Calculated properties

hexagonal LaBr3 [P63/m], (0001) surface, 15.6 Å film by GGA-PBEsol => γ$_{surf}$ 0.33 J m-2
LiVSe$_2$ [R3m], (11$\bar{2}$0) surface plane, 16.8 Å film by r²SCAN+rVV10 (remark: doubtful: it includes the strain energy of another functional's geometry) => γ$_{surf}$ 0.94 J m-2
La$_2$HfZrPt$_2$ [Ibam], (001) surface plane, 4.7 Å film by GGA-PBEsol => γ$_{surf}$ 1.23 J m-2
CaAuIn [Pnma], (100) surface plane, 10.9 Å film by r²SCAN+D4 => γ$_{surf}$ 0.99 J m-2
CrRu$_2$ [Pnma], (100) surface plane, 10.3 Å film by r²SCAN+rVV10 (remark: doubtful: it includes the strain energy of another functional's geometry) => γ$_{surf}$ 3.48 J m-2
Cd$_2$Zn$_3$S$_2$Se$_3$ [R3m], (11$\bar{2}$0) surface plane, 8.0 Å film by HSE => γ$_{surf}$ 0.31 J m-2
TlCdSbBr$_6$ [P312], (11$\bar{2}$0) surface plane, 3.6 Å film by HISS (remark: doubtful: it includes the strain energy of another functional's geometry) => γ$_{surf}$ 0.13 J m-2
Nb$_2$TiC$_3$ [C2/m], (010) surface plane, 9.3 Å film by HSE (remark: doubtful: it includes the strain energy of another functional's geometry) => γ$_{surf}$ 3.58 J m-2
HfIn$_2$ [I4$_1$/amd], (001) surface plane, 13.4 Å film by HSE (remark: doubtful: it includes the strain energy of another functional's geometry) => γ$_{surf}$ 1.22 J m-2
Zr$_2$AuC [Cmcm], (100) surface plane, 6.5 Å film by PET-OMat-S (machine-learned potential) => γ$_{surf}$ 1.92 J m-2
Pb3SSeTe [C2/m], (100) surface, 6.5 Å film by GGA-PBEsol => γ$_{surf}$ 0.53 J m-2
Heusler NbNi$_2$Sn, (110) surface plane, 6.5 Å film by GAM (remark: doubtful: it includes the strain energy of another functional's geometry) => γ$_{surf}$ 1.79 J m-2
U$_2$Co$_2$Sn [P4/mbm], (100) surface plane, 10.8 Å film by GGA-PBEsol => γ$_{surf}$ 1.82 J m-2
BaSrPt$_2$Ga$_2$ [P$\bar{3}$m1], (11$\bar{2}$0) surface plane, 10.9 Å film by HSE (remark: doubtful: it includes the strain energy of another functional's geometry) => γ$_{surf}$ 0.78 J m-2
Ca$_2$SnS$_4$ [Pbam], (100) surface plane, 17.6 Å film by r²SCAN => γ$_{surf}$ 0.91 J m-2
Rb$_3$CoH$_6$ [Fm$\bar{3}$m], (110) surface plane, 6.0 Å film by r²SCAN+rVV10 => γ$_{surf}$ 0.43 J m-2
TaPd$_3$ [Pmmn], (100) surface plane, 9.1 Å film by rMS-RPBEl (remark: doubtful: it includes the strain energy of another functional's geometry) => γ$_{surf}$ 1.85 J m-2
Bi$_5$Se$_8$ [F$\bar{4}$3m], (001) surface plane, 6.0 Å film by r²SCAN+D4+SOC (remark: doubtful: it includes the strain energy of another functional's geometry) => γ$_{surf}$ 0.21 J m-2
SrAuP [Immm], (100) surface plane, 8.6 Å film by HSE (remark: doubtful: it includes the strain energy of another functional's geometry) => γ$_{surf}$ 0.88 J m-2
TaRh$_2$ [Cmmm], (010) surface plane, 17.9 Å film by r²SCAN+rVV10 (remark: doubtful: it includes the strain energy of another functional's geometry) => γ$_{surf}$ 3.16 J m-2
ZnWO$_4$ [P2$_1$/c], (010) surface plane, 11.7 Å film by GGA-PBEsol => γ$_{surf}$ 0.37 J m-2
IrCo$_6$Ni$_5$ [Immm], (001) surface plane, 15.7 Å film by PET-OMat-S (machine-learned potential) => γ$_{surf}$ 2.47 J m-2
FrRuF$_6$ [R$\bar{3}$m], (11$\bar{2}$0) surface plane, 8.1 Å film by r²SCAN+D3(BJ) => γ$_{surf}$ 0.14 J m-2
YScPd [P-62m], (10-10) surface, 18.3 Å film by r²SCAN-L (remark: doubtful: it includes the strain energy of another functional's geometry) => γ$_{surf}$ 1.21 J m-2